Q: What does the study of a defect (r²SCAN, against HSE06's band edges) give for a F(i) center in scheelite-type erbium vanadate?
A: The defect's formation energy in mid-gap, under the growth that favours it is 2.83 eV and the interstitial's formation energy in mid-gap, from its element is -0.06 eV.

Task: estimate the the study of a defect (r²SCAN, against HSE06's band edges) result for an O(i) center in ZnBeSi2N4 (I-4, tetragonal).
Answer: defect's formation energy in mid-gap, under the growth that favours it 6.20 eV and interstitial's formation energy in mid-gap, from its element 2.16 eV

Q: What does the study of a defect (r²SCAN, against HSE06's band edges) give for a N(i) center in wurtzite-stannite Cu2CdSiSe4?
A: The defect's formation energy in mid-gap, under the growth that favours it is 3.98 eV and the interstitial's formation energy in mid-gap, from its element is 2.08 eV.

Q: What does the study of a defect (r²SCAN, against HSE06's band edges) give for a Cr(Th) center in Th2Se5 (Pbcn, orthorhombic)?
A: The defect's formation energy in mid-gap, under the growth that favours it is 1.44 eV.

Q: What does the study of a defect (r²SCAN, against HSE06's band edges, with one trapped carrier's self-interaction removed) give for an In(Sn) center in rutile stannic oxide?
A: The defect's formation energy in mid-gap, under the growth that favours it is 1.54 eV.

Q: What does the study of a defect (r²SCAN, against HSE06's band edges) give for an O(i) center in InGa3O6 (P-1, triclinic)?
A: The defect's formation energy in mid-gap, under the growth that favours it is 3.28 eV and the interstitial's formation energy in mid-gap, from its element is 2.18 eV.

Q: What does the study of a defect (r²SCAN+rVV10, against HSE06's band edges) give for a H(i) center in magnesium scandium selenide spinel?
A: The defect's formation energy in mid-gap, under the growth that favours it is 1.64 eV.

Task: estimate the the study of a defect (r²SCAN, against HSE06's band edges, with one trapped carrier's self-interaction removed) result for Ga on Si's site in GeSiO4 (P3121).
Answer: defect's formation energy in mid-gap, under the growth that favours it 1.23 eV

Q: What does the study of a defect (r²SCAN+rVV10, against HSE06's band edges) give for a P(S) center in wurtz-stannite Cu2HgSiS4?
A: The defect's formation energy in mid-gap, under the growth that favours it is 0.80 eV.

Q: What does the study of a defect (r²SCAN, against HSE06's band edges, with one trapped carrier's self-interaction removed) give for Zn on Sn's site in ilmenite-type MgSnO3 (R-3)?
A: The defect's formation energy in mid-gap, under the growth that favours it is 2.63 eV.

Q: What does the study of a defect (r²SCAN+rVV10, against HSE06's band edges) give for a Ni(Si) center in Ag2CdSiTeSe3 (Cm, monoclinic)?
A: The defect's formation energy in mid-gap, under the growth that favours it is 1.18 eV.

Task: estimate the the study of a defect (r²SCAN+rVV10, against HSE06's band edges) result for Nb on Mo's site in MoS2 (P63/mmc).
Answer: defect's formation energy in mid-gap, under the growth that favours it -0.33 eV

Task: estimate the the study of a defect (r²SCAN, against HSE06's band edges, with one trapped carrier's self-interaction removed) result for a Na(i) center in wolframite indium orthotantalate.
Answer: defect's formation energy in mid-gap, under the growth that favours it 1.34 eV and interstitial's formation energy in mid-gap, from its element -0.45 eV

Q: What does the study of a defect (r²SCAN, against HSE06's band edges) give for a Cl(i) center in monteponite (cadmium(II) oxide)?
A: The defect's formation energy in mid-gap, under the growth that favours it is 4.86 eV and the interstitial's formation energy in mid-gap, from its element is 3.48 eV.

Q: What does the study of a defect (r²SCAN, against HSE06's band edges) give for a Cd(Al) center in chalcopyrite copper aluminum telluride?
A: The defect's formation energy in mid-gap, under the growth that favours it is -0.27 eV.

Q: What does the study of a defect (r²SCAN, against HSE06's band edges) give for a Se(i) center in Sr2Zr7O16 (R-3, rhombohedral)?
A: The defect's formation energy in mid-gap, under the growth that favours it is 4.98 eV and the interstitial's formation energy in mid-gap, from its element is 4.98 eV.